Relaxed structures from a DFT study of Co on Ga's site at the threading screw (c-type) dislocation in GaN (P63mc)

They can include metastable forms and reference structures, such as a clean host or a free molecule. Learned potentials proposed many of the starting structures, and made any amorphous part.

The defect in the dipole's cell (CoGa335N336, charge +2), relaxed in r2SCAN:
672
Lattice="17.5781 -19.2567 2.5678 20.6375 19.2567 -2.5087 0 0 10.3674" pbc="T T T"
N 15.373 13.303 -1.388
N 16.965 10.537 -1.339
N 23.312 10.558 -1.304
N 24.889 13.328 -1.291
N 20.137 10.552 -1.243
N 18.536 13.317 -1.186
N 21.713 13.324 -1.159
N 23.282 16.094 -0.986
Ga 13.755 8.699 -0.917
Ga 26.523 8.726 -0.889
N 20.101 16.088 -0.942
Ga 15.346 11.452 -0.799
Ga 15.355 5.952 -0.661
Ga 24.937 5.974 -0.679
Ga 16.947 8.704 -0.685
Ga 23.334 8.721 -0.669
Ga 24.921 11.473 -0.733
Ga 20.14 8.715 -0.6
Ga 18.534 11.46 -0.618
Ga 21.729 11.468 -0.597
Ga 16.926 14.21 -0.568
Ga 18.552 5.962 -0.513
Ga 21.745 5.972 -0.516
Ga 20.119 14.213 -0.457
Ga 23.312 14.219 -0.507
Ga 23.351 3.231 -0.35
Ga 16.969 3.214 -0.333
Ga 20.162 3.22 -0.285
N 4.249 3.231 -0.24
Ga 18.505 16.959 -0.233
Ga 21.692 16.964 -0.219
Ga 12.216 0.476 -0.001
Ga 15.399 0.47 -0.019
Ga 18.588 0.47 -0.005
Ga 21.777 0.478 0.003
N 32.806 3.231 0.022
N 7.496 3.221 0.074
Ga 2.626 2.285 0.241
N 9.304 0.319 0.28
Ga 23.396 -2.266 0.376
Ga 5.824 2.28 0.367
Ga 34.449 2.273 0.403
N 28.274 -3.174 0.486
Ga 13.835 -2.283 0.468
N 9.051 5.946 0.509
N 31.231 5.977 0.483
Ga 26.591 -2.252 0.624
Ga 31.254 2.328 0.728
N 29.58 3.243 0.664
N 10.62 8.7 0.696
N 29.656 8.737 0.736
Ga 24.984 -5.021 0.778
N 8.954 -3.149 0.773
N 10.732 3.213 0.82
N 7.427 -5.924 0.918
Ga 12.248 -5.032 0.896
Ga 10.651 -2.271 0.904
Ga 9.048 2.395 0.88
Ga 7.392 5.033 0.881
Ga 32.877 5.042 0.862
N 28.065 5.974 0.933
N 12.224 5.943 0.974
N 13.795 8.696 1.039
Ga 10.65 -7.772 1.136
Ga 26.567 -7.787 1.078
N 26.486 8.735 1.067
Ga 28.154 -5.009 1.186
N 31.376 -3.171 1.155
Ga 8.985 7.78 1.152
N 15.39 11.442 1.155
N 24.897 11.498 1.222
N 5.808 -3.164 1.319
N 26.521 3.161 1.341
Ga 29.711 5.051 1.329
N 15.38 5.921 1.296
N 24.916 5.948 1.276
N 16.969 8.688 1.269
N 23.319 8.718 1.285
N 18.552 11.467 1.336
Ga 29.739 -7.795 1.446
Ga 9.062 -4.993 1.357
N 13.806 3.142 1.433
Ga 10.584 5.035 1.395
N 18.561 5.932 1.442
N 21.741 5.943 1.438
N 20.143 8.706 1.354
N 21.724 11.48 1.356
N 16.969 14.229 1.387
N 23.302 14.253 1.447
Ga 7.475 -7.773 1.496
N 34.503 -3.164 1.527
Ga 29.753 -2.2 1.539
Ga 12.166 7.789 1.537
Ga 28.113 7.812 1.546
N 20.131 14.239 1.497
N 28.337 0.35 1.648
N 16.981 3.165 1.624
N 23.352 3.175 1.606
Ga 13.757 10.534 1.646
Ga 31.322 -5.042 1.688
N 7.171 -0.379 1.689
N 20.167 3.175 1.671
Ga 26.519 10.568 1.715
N 18.536 16.997 1.721
N 21.703 17.003 1.735
Ga 5.869 -5.037 1.785
N 4.16 -0.394 1.815
Ga 28.148 2.288 1.844
Ga 26.539 5.051 1.816
Ga 15.353 7.784 1.838
Ga 24.934 7.807 1.846
Ga 15.366 13.253 1.844
Ga 7.393 -2.275 1.893
N 1.012 -0.408 1.86
N 32.855 -0.37 1.892
N 36.049 -0.406 1.928
N 15.413 0.4 1.938
N 25.01 0.402 1.932
Ga 13.761 5.035 1.867
Ga 16.951 10.527 1.892
Ga 23.332 10.557 1.925
Ga 24.921 13.318 1.937
N 12.246 0.319 1.963
N 18.598 0.417 1.951
N 21.794 0.42 1.96
Ga 18.55 7.79 1.994
Ga 21.742 7.802 1.998
Ga 20.139 10.546 1.987
Ga 18.537 13.287 2.043
N 29.576 -0.291 2.091
Ga 12.23 2.253 2.051
Ga 16.96 5.043 2.093
Ga 23.347 5.055 2.078
Ga 21.726 13.3 2.07
Ga 4.236 -2.285 2.196
Ga 32.894 -2.296 2.167
N 2.618 2.348 2.196
Ga 20.155 5.049 2.156
Ga 23.309 16.055 2.241
N 15.387 -16.03 2.315
N 18.605 -16.027 2.258
N 17.016 -2.333 2.268
N 20.212 -2.326 2.252
N 23.419 -2.327 2.333
Ga 8.779 0.357 2.308
Ga 15.391 2.294 2.311
Ga 24.954 2.306 2.272
N 5.809 2.369 2.317
Ga 20.117 16.041 2.286
N 13.831 -2.348 2.421
Ga 18.576 2.3 2.389
Ga 21.764 2.305 2.386
N 34.437 2.346 2.36
N 17 -13.29 2.506
N 20.212 -13.289 2.514
N 18.613 -5.069 2.476
N 21.813 -5.065 2.526
N 18.608 -10.549 2.604
N 17.01 -7.809 2.624
N 20.213 -7.808 2.611
N 15.415 -5.073 2.574
N 26.654 -2.342 2.596
Ga 2.59 0.459 2.597
Ga 5.701 0.468 2.602
N 13.792 -13.283 2.658
N 23.426 -13.297 2.697
N 21.816 -10.55 2.683
N 15.403 -10.547 2.682
N 25.011 -5.055 2.733
Ga 13.858 -0.452 2.744
Ga 17.014 -0.451 2.69
Ga 20.193 -0.446 2.692
Ga 23.384 -0.438 2.715
Ga 26.586 -0.435 2.741
Ga 34.475 0.446 2.702
Ga 31.359 0.546 2.721
Ga 37.645 0.453 2.674
N 31.231 2.427 2.692
Ga 17.008 -16.974 2.811
N 13.809 -7.806 2.789
N 23.414 -7.804 2.751
N 12.221 -5.072 2.85
N 8.979 2.225 2.85
N 7.433 5.037 2.835
N 32.849 5.084 2.817
N 25.016 -10.556 2.916
N 12.2 -10.53 2.909
N 10.665 -2.36 2.873
N 26.601 -7.805 3.034
Ga 18.618 -3.201 2.968
Ga 21.803 -3.193 3.005
Ga 4.199 3.209 2.985
Ga 15.417 -14.223 3.132
Ga 18.605 -14.222 3.064
N 10.607 -7.764 3.094
N 28.2 -5.074 3.141
Ga 15.444 -3.206 3.055
Ga 10.807 -0.496 3.08
N 9.032 7.76 3.11
Ga 21.791 -14.223 3.153
Ga 17.016 -11.469 3.237
Ga 20.201 -11.467 3.24
Ga 17.026 -5.958 3.195
Ga 20.207 -5.953 3.175
Ga 24.997 -3.175 3.179
Ga 32.886 3.213 3.249
Ga 15.429 -8.713 3.337
Ga 18.613 -8.712 3.252
Ga 21.796 -8.71 3.319
Ga 23.388 -5.947 3.304
N 9.008 -4.976 3.32
Ga 12.295 -3.224 3.342
Ga 7.375 3.163 3.292
N 29.634 5.034 3.289
Ga 13.83 -11.461 3.389
Ga 23.383 -11.47 3.403
N 29.785 -7.803 3.403
Ga 13.849 -5.964 3.374
N 10.632 4.971 3.358
Ga 24.972 -8.716 3.535
N 7.431 -7.749 3.453
N 29.928 -2.492 3.492
N 12.207 7.754 3.495
N 28.068 7.796 3.503
Ga 12.239 -8.698 3.566
Ga 26.553 -5.961 3.601
N 31.412 -5.09 3.639
N 13.789 10.53 3.603
Ga 10.652 -11.454 3.684
Ga 10.651 -5.93 3.721
N 5.84 -4.976 3.744
Ga 28.188 -3.25 3.696
Ga 8.981 5.925 3.735
Ga 31.292 5.953 3.709
N 26.484 10.565 3.67
N 27.976 2.222 3.804
N 13.803 4.99 3.825
N 26.473 5.028 3.772
N 15.38 7.766 3.793
N 24.9 7.796 3.801
N 16.962 10.539 3.846
N 15.367 13.307 3.798
Ga 9.061 -8.689 3.9
Ga 28.149 -8.717 3.868
N 7.421 -2.159 3.854
Ga 29.637 3.213 3.896
N 18.555 7.78 3.947
Ga 10.573 8.697 3.924
N 20.135 10.554 3.941
N 23.31 10.561 3.88
N 24.888 13.329 3.893
Ga 29.745 -5.977 4.034
Ga 9.061 -3.16 3.986
N 12.256 2.189 3.999
Ga 10.61 3.168 4.045
N 16.974 5.012 4.047
N 23.314 5.033 4.032
N 21.728 7.793 3.951
Ga 29.701 8.723 3.963
N 18.534 13.319 3.999
N 21.712 13.326 4.025
Ga 7.472 -5.928 4.145
N 32.975 -2.265 4.115
Ga 29.728 -0.722 4.144
N 20.147 5.025 4.11
N 4.245 -2.233 4.151
N 24.885 2.273 4.224
Ga 12.166 5.941 4.202
Ga 28.107 5.976 4.163
N 20.099 16.088 4.243
N 23.28 16.094 4.198
N 15.392 2.249 4.265
N 18.568 2.264 4.343
N 21.738 2.272 4.34
Ga 13.754 8.701 4.267
Ga 26.52 8.729 4.296
Ga 31.387 -3.315 4.407
Ga 15.342 11.455 4.386
Ga 5.882 -3.177 4.546
N 5.834 0.534 4.533
Ga 15.355 5.955 4.523
Ga 24.928 5.981 4.505
Ga 16.945 8.706 4.499
Ga 23.331 8.724 4.515
Ga 24.92 11.475 4.451
N 16.977 -0.488 4.645
N 20.164 -0.483 4.646
N 2.634 0.5 4.551
N 37.661 0.491 4.629
Ga 26.515 3.241 4.565
Ga 20.138 8.718 4.584
Ga 18.532 11.462 4.566
Ga 21.727 11.469 4.587
Ga 16.923 14.212 4.617
N 13.764 -0.498 4.7
N 23.323 -0.482 4.669
N 26.411 -0.48 4.707
N 31.294 0.405 4.691
N 34.483 0.483 4.656
Ga 13.765 3.209 4.661
Ga 18.549 5.965 4.671
Ga 21.739 5.976 4.668
Ga 20.117 14.214 4.728
Ga 23.311 14.22 4.677
N 17 -16.917 4.767
Ga 34.516 -3.231 4.754
Ga 23.332 3.24 4.833
N 18.598 -3.225 4.923
Ga 7.472 -0.405 4.932
Ga 28.012 0.493 4.934
N 4.246 3.237 4.943
Ga 16.966 3.215 4.851
Ga 20.153 3.224 4.899
N 18.604 -14.177 5.018
N 15.387 -3.226 5.011
N 21.802 -3.225 4.961
N 10.426 -0.35 5.037
Ga 18.501 16.958 4.953
Ga 21.689 16.964 4.965
N 15.403 -14.179 5.086
N 21.804 -14.174 5.106
N 17.003 -5.964 5.149
N 20.21 -5.966 5.129
N 25.005 -3.225 5.137
Ga 1.044 -0.463 5.09
Ga 4.239 -0.453 5.053
Ga 32.891 -0.509 5.092
N 17.005 -11.442 5.19
N 20.209 -11.442 5.193
N 18.609 -8.704 5.205
Ga 36.078 -0.476 5.158
Ga 12.198 0.483 5.207
Ga 15.389 0.471 5.169
Ga 18.573 0.471 5.179
Ga 21.743 0.481 5.187
Ga 24.879 0.512 5.166
N 32.819 3.217 5.207
N 13.804 -11.438 5.343
N 15.403 -8.701 5.291
N 21.815 -8.71 5.273
N 13.791 -5.957 5.33
N 23.415 -5.969 5.26
N 12.155 -3.197 5.304
N 7.49 3.225 5.257
N 23.414 -11.461 5.358
N 9.238 0.418 5.404
Ga 2.626 2.287 5.424
Ga 15.417 -16.056 5.541
Ga 18.599 -16.05 5.485
N 12.197 -8.697 5.523
N 25.014 -8.725 5.492
Ga 17.007 -2.283 5.497
Ga 20.193 -2.28 5.479
N 10.607 -11.459 5.641
N 26.61 -5.968 5.56
Ga 23.373 -2.268 5.556
Ga 5.816 2.287 5.555
Ga 34.467 2.262 5.582
Ga 17.013 -13.3 5.734
Ga 20.194 -13.297 5.742
N 10.585 -5.932 5.679
Ga 18.61 -5.035 5.706
N 28.216 -3.196 5.65
Ga 13.822 -2.281 5.652
N 9.053 5.945 5.693
N 31.234 5.964 5.666
Ga 18.608 -10.544 5.834
N 28.196 -8.731 5.826
Ga 20.204 -7.79 5.841
Ga 15.425 -5.036 5.805
Ga 21.794 -5.033 5.755
Ga 26.54 -2.258 5.786
Ga 31.278 2.247 5.839
Ga 13.836 -13.293 5.887
Ga 23.38 -13.311 5.922
Ga 15.425 -10.542 5.912
Ga 21.794 -10.548 5.912
N 9.017 -8.697 5.856
Ga 17.018 -7.789 5.854
N 29.598 3.193 5.851
N 10.621 8.703 5.88
N 29.657 8.73 5.919
Ga 13.832 -7.788 6.019
Ga 23.387 -7.792 5.98
N 29.781 -5.955 5.992
Ga 24.97 -5.028 5.961
N 8.939 -3.145 5.96
N 10.736 3.212 6.017
Ga 32.878 5.027 6.045
Ga 24.977 -10.559 6.145
Ga 12.239 -10.54 6.137
N 7.423 -5.924 6.101
Ga 12.24 -5.026 6.08
Ga 10.629 -2.267 6.117
Ga 9.041 2.395 6.074
Ga 7.391 5.035 6.065
N 28.072 5.959 6.117
N 12.225 5.945 6.158
N 13.794 8.701 6.222
Ga 10.648 -7.771 6.321
Ga 26.561 -7.793 6.262
N 31.352 -3.158 6.346
Ga 8.986 7.78 6.336
N 26.488 8.728 6.251
N 15.382 11.458 6.339
Ga 28.131 -5.022 6.368
N 24.896 11.495 6.406
Ga 9.056 -4.993 6.543
N 5.805 -3.164 6.505
N 26.519 3.156 6.526
Ga 29.72 5.025 6.501
N 15.378 5.922 6.48
N 24.916 5.946 6.461
N 16.965 8.694 6.453
N 20.141 8.708 6.538
N 23.318 8.717 6.469
N 18.547 11.473 6.52
N 21.722 11.482 6.541
Ga 29.735 -7.795 6.629
N 13.804 3.137 6.622
Ga 10.586 5.036 6.586
N 18.559 5.934 6.626
N 21.74 5.944 6.623
N 16.956 14.243 6.571
N 23.299 14.253 6.632
Ga 7.473 -7.772 6.68
N 34.496 -3.162 6.713
Ga 29.667 -2.269 6.689
Ga 12.167 7.791 6.721
Ga 28.116 7.802 6.729
N 20.125 14.243 6.681
N 16.98 3.165 6.808
N 23.348 3.177 6.791
Ga 13.754 10.541 6.831
Ga 31.312 -5.04 6.869
N 7.16 -0.376 6.867
N 20.165 3.177 6.855
Ga 26.519 10.563 6.898
N 18.517 17.002 6.906
N 21.696 17.003 6.92
Ga 5.867 -5.035 6.969
N 1.011 -0.408 7.046
N 4.158 -0.392 7.003
N 28.223 0.326 6.959
Ga 28.152 2.291 7.032
Ga 26.541 5.048 6.998
Ga 15.351 7.786 7.022
Ga 24.934 7.805 7.03
Ga 15.35 13.273 7.028
Ga 7.385 -2.261 7.082
N 32.862 -0.371 7.07
N 36.048 -0.408 7.118
N 15.411 0.395 7.124
N 18.593 0.418 7.136
N 21.782 0.422 7.146
N 24.979 0.408 7.131
Ga 13.76 5.032 7.052
Ga 16.945 10.535 7.076
Ga 23.33 10.557 7.109
Ga 24.918 13.314 7.12
N 12.236 0.291 7.154
Ga 12.235 2.228 7.243
Ga 18.547 7.793 7.178
Ga 21.741 7.803 7.182
Ga 20.135 10.549 7.171
Ga 18.528 13.295 7.227
Ga 32.882 -2.294 7.347
N 29.473 -0.33 7.292
Ga 16.959 5.043 7.277
Ga 20.153 5.05 7.341
Ga 23.346 5.055 7.263
Ga 21.722 13.303 7.254
N 18.607 -16.024 7.441
Ga 4.234 -2.283 7.379
N 20.207 -2.326 7.436
N 2.617 2.349 7.38
Ga 23.305 16.055 7.425
N 15.396 -16.029 7.497
N 17.015 -2.335 7.452
N 23.404 -2.325 7.515
Ga 8.798 0.346 7.502
Ga 15.392 2.29 7.496
Ga 24.951 2.31 7.46
N 34.446 2.341 7.542
N 5.803 2.371 7.505
Ga 20.106 16.046 7.47
N 13.832 -2.361 7.603
Ga 18.575 2.3 7.573
Ga 21.762 2.306 7.571
N 17.001 -13.289 7.689
N 20.212 -13.287 7.697
N 18.612 -5.071 7.66
N 21.809 -5.066 7.71
N 13.792 -13.289 7.843
N 18.609 -10.55 7.788
N 17.01 -7.812 7.808
N 20.212 -7.809 7.795
N 15.417 -5.078 7.758
N 26.611 -2.35 7.762
Ga 2.589 0.46 7.782
Ga 5.708 0.468 7.786
Ga 31.33 0.516 7.834
N 23.426 -13.294 7.879
N 15.403 -10.551 7.866
N 21.816 -10.55 7.866
N 23.412 -7.806 7.935
N 25.002 -5.057 7.917
Ga 13.848 -0.462 7.924
Ga 17.011 -0.453 7.874
Ga 26.551 -0.45 7.922
Ga 20.189 -0.446 7.877
Ga 23.372 -0.437 7.904
Ga 34.468 0.445 7.888
Ga 37.643 0.453 7.859
N 31.25 2.38 7.86
Ga 17.014 -16.974 7.993
N 13.811 -7.815 7.972
N 12.229 -5.091 8.031
N 8.963 2.262 8.038
N 7.423 5.054 8.019
N 32.849 5.073 7.999
N 25.017 -10.555 8.1
N 12.2 -10.537 8.093
N 10.679 -2.424 8.073
Ga 18.606 -14.221 8.248
N 26.601 -7.8 8.218
Ga 15.446 -3.21 8.238
Ga 18.616 -3.202 8.152
Ga 21.796 -3.194 8.189
Ga 4.196 3.211 8.169
Ga 15.42 -14.225 8.315
Ga 21.79 -14.22 8.337
N 10.608 -7.772 8.277
N 28.189 -5.047 8.328
Ga 10.716 -0.541 8.275
N 9.033 7.764 8.293
Ga 17.016 -11.47 8.42
Ga 20.201 -11.466 8.423
Ga 18.613 -8.713 8.435
Ga 17.027 -5.961 8.379
Ga 20.206 -5.954 8.358
Ga 24.976 -3.18 8.364
Ga 32.889 3.198 8.426
Ga 15.431 -8.718 8.52
Ga 21.795 -8.71 8.503
Ga 23.384 -5.95 8.489
N 9.006 -4.996 8.502
Ga 12.307 -3.246 8.534
Ga 7.372 3.179 8.466
N 10.63 4.974 8.545
N 29.649 5.032 8.46
Ga 13.83 -11.466 8.572
Ga 23.383 -11.469 8.587
N 7.43 -7.756 8.637
N 29.782 -7.792 8.586
Ga 13.854 -5.975 8.557
N 29.835 -2.422 8.647
Ga 12.239 -8.703 8.75
Ga 24.973 -8.714 8.72
N 12.207 7.753 8.679
N 28.072 7.792 8.685
Ga 26.55 -5.956 8.787
N 31.387 -5.05 8.82
N 13.791 10.528 8.786
Ga 10.652 -11.463 8.866
Ga 10.654 -5.938 8.903
N 5.838 -4.984 8.927
Ga 28.125 -3.216 8.885
Ga 8.978 5.928 8.916
Ga 31.299 5.956 8.891
N 26.486 10.563 8.854
N 7.423 -2.183 9.04
N 28.032 2.229 8.985
N 13.802 4.988 9.008
N 26.487 5.018 8.954
N 15.381 7.764 8.977
N 24.904 7.791 8.985
Ga 9.061 -8.695 9.083
Ga 28.149 -8.714 9.052
Ga 29.677 3.224 9.08
N 18.558 7.778 9.131
N 21.731 7.789 9.135
Ga 10.574 8.698 9.107
Ga 29.704 8.722 9.146
Ga 29.733 -5.964 9.218
Ga 9.071 -3.181 9.159
Co 29.998 -0.702 9.195
N 12.244 2.181 9.188
Ga 10.57 3.149 9.189
N 16.976 5.011 9.231
N 23.322 5.027 9.216
Ga 7.47 -5.936 9.329
N 4.244 -2.236 9.334
N 32.935 -2.237 9.3
N 20.152 5.022 9.294
Ga 28.117 5.973 9.345
N 15.393 2.248 9.449
N 24.916 2.269 9.411
Ga 12.163 5.937 9.385
N 18.574 2.264 9.527
N 21.752 2.269 9.524
Ga 31.335 -3.275 9.589
Ga 5.879 -3.187 9.727
N 2.633 0.497 9.735
N 5.859 0.52 9.723
N 16.991 -0.488 9.83
N 20.187 -0.48 9.832
N 34.422 0.488 9.843
N 37.641 0.49 9.815
Ga 13.76 3.207 9.84
Ga 26.543 3.235 9.753
Ga 34.489 -3.215 9.937
N 13.783 -0.504 9.883
N 23.38 -0.477 9.859
N 26.564 -0.467 9.876
N 17.003 -16.918 9.95
Ga 28.182 0.525 10.037
N 31.111 0.459 10.003
N 18.607 -3.224 10.108
N 21.819 -3.22 10.146
Ga 7.504 -0.44 10.095
N 18.604 -14.176 10.202
N 15.398 -3.228 10.195
Ga 4.244 -0.457 10.232
N 15.404 -14.181 10.27
N 21.802 -14.171 10.29
N 17.007 -5.965 10.333
N 20.216 -5.963 10.313
N 25.041 -3.21 10.327
Ga 1.035 -0.461 10.272
Ga 32.819 -0.487 10.302
Ga 36.046 -0.47 10.339
N 10.498 -0.429 10.264
Ga 24.968 0.5 10.336
N 17.006 -11.442 10.374
N 20.209 -11.44 10.377
N 18.611 -8.703 10.389
N 23.425 -5.962 10.446
N 23.412 -11.453 10.541
N 13.804 -11.442 10.527
N 15.405 -8.704 10.475
N 21.817 -8.706 10.457
N 13.798 -5.962 10.514
N 12.179 -3.214 10.497
Ga 15.42 -16.057 10.725
Ga 18.599 -16.05 10.669
N 12.199 -8.699 10.706
N 25.018 -8.719 10.676
N 26.625 -5.959 10.745
Ga 17.016 -2.282 10.681
Ga 20.204 -2.278 10.664
N 10.61 -11.459 10.823
Ga 17.013 -13.3 10.918
Ga 20.193 -13.295 10.926
N 10.59 -5.934 10.862
Ga 18.614 -5.034 10.89
Ga 21.801 -5.029 10.939
Ga 18.608 -10.543 11.018
N 9.019 -8.698 11.039
N 28.199 -8.73 11.009
Ga 17.02 -7.79 11.038
Ga 20.205 -7.787 11.025
Ga 15.429 -5.037 10.988
Ga 13.836 -13.298 11.068
Ga 23.375 -13.303 11.106
Ga 15.426 -10.545 11.096
Ga 21.793 -10.544 11.096
Ga 13.835 -7.791 11.203
Ga 23.391 -7.787 11.164
N 29.793 -5.959 11.174
Ga 24.978 -10.555 11.328
Ga 12.241 -10.54 11.32
